trigonal SrZn2Sb2 (P-3m1), (10-11) facet, 10.4 Å film by r2SCAN+D4 => ionisation energy 4.35 eV
rhombohedral BaCaF4 (R-3m), (11-20) facet, 6.2 Å film by GGA-PBEsol => ionisation energy 6.25 eV